DFT results

According to transition-state theory on r2SCAN+rVV10 (no better than guessing on published processes), the initial uptake of tetrakis(dimethylamido)hafnium with no inhibitor on bare W(110) versus amorphous Si2N2O with 1.7 NH2, 3.4 OH and 3.4 NH per nm² (precursor at 10 Pa) (remark: this method missed its lab check on sticking probabilities; first steps on ideal surfaces, not a film's selectivity; one patch of a glass that a learned potential made; the slab has a lower form; this approach missed its lab check on selectivity; uptake on W(110) may be too high) has a log10 of the relative uptake rate on W(110) versus Si2N2O at 150 °C of 0.0 and a log10 of the relative uptake rate on W(110) versus Si2N2O at 250 °C of 1.1.